DFT results

We ran PBEsol on Na3TaS4 [I-42m] and found that its ε∞ (isotropic average) is 3.481, its mean long-wavelength refractive index is 1.866 and its birefringence (ne − no) is -0.015.
When tetragonal F4 Na1 Sc1 [P4/mmm] is calculated with WC, the me* is 3.08 m_e.